Calculated properties

Zn3Sb4O6F6 in No. 217 by GW (G₀W₀@r2SCAN) => computed energy band gap 5.70 eV
WMoNiB2 in Imm2 by DFT-r2SCAN => unsigned quadrupole coupling constant (QCC) of B 0.481 MHz, highest B NQR frequency 0.252 MHz
calcium selenate (CaSeO4) in No. 63 by DFT-r2SCAN => first-neighbor distance r(Se–O) 1.64 Å, first-neighbor distance r(Ca–O) 2.34 Å
K4(O2)Br3 in No. 15 by r2SCAN+rVV10 => electric field gradient (EFG) Vzz at oxygen nuclei -24.8 ×10²¹ V/m², η of the EFG at O 0.86, unsigned quadrupole coupling constant (QCC) of O 15.3 MHz, highest O NQR frequency 4.15 MHz